DFT results

Crystal & Space group & System & Theory & Result \\
\hline
ZrSe3 (zirconium triselenide) & No. 63 & lattice parameters set to TiSe3 values & mBEEF & density of states within about 0.2 eV of the Fermi energy 0.120 states/eV per atom \\
Mo2TiS2Se4 & No. 156 & - & r2SCAN+D3(BJ) & density of states within about 0.2 eV of the Fermi energy 0.258 states/eV per atom \\
Cu3PbS2Se2 & No. 42 & - & DFT (PBEsol) & density of states within about 0.2 eV of the Fermi energy 0.527 states/eV per atom \\
PtCoMnHf & No. 47 & +1% biaxial strain parallel to (001), zero out-of-plane strain & DFT (r2SCAN) & density of states within about 0.2 eV of the Fermi energy 0.441 states/eV per atom; mean Fermi speed 4.149 10⁵ m/s; near-E_F spin polarization -63.53 %; maximum local spin moment 3.629 μ_B \\
Pd2HfLi & No. 225 & lattice parameters set to MgHfPd2 values & hybrid DFT (HSE06) & density of states within about 0.2 eV of the Fermi energy 0.531 states/eV per atom; mean Fermi speed 6.613 10⁵ m/s; Hill-averaged shear modulus G_H 16.66 GPa; E_VRH 47.15 GPa; C11 105.4 GPa; C12 85.47 GPa \\
IrV4Nb & No. 216 & - & hybrid DFT (HSE06) & density of states within about 0.2 eV of the Fermi energy 0.841 states/eV per atom \\
BaAu & Pnma & +0.75% uniaxial strain along [010] & r2SCAN-L & density of states within about 0.2 eV of the Fermi energy 0.651 states/eV per atom \\
Pt3TeSSe4 & P3m1 & - & DFT (r2SCAN) & density of states within about 0.2 eV of the Fermi energy 0.213 states/eV per atom \\
Mo3Ta4 & No. 191 & - & vdW-DF-cx & density of states within about 0.2 eV of the Fermi energy 0.936 states/eV per atom \\
Zn3Ge & P63/mmc & - & DFT (r2SCAN) & density of states within about 0.2 eV of the Fermi energy 0.314 states/eV per atom \\
Ni3Ti4 & No. 191 & - & r2SCAN+rVV10 & density of states within about 0.2 eV of the Fermi energy 0.951 states/eV per atom \\
Hg2Rb2Cs2PAs & No. 6 & - & DFT-LDA & density of states within about 0.2 eV of the Fermi energy 0.188 states/eV per atom \\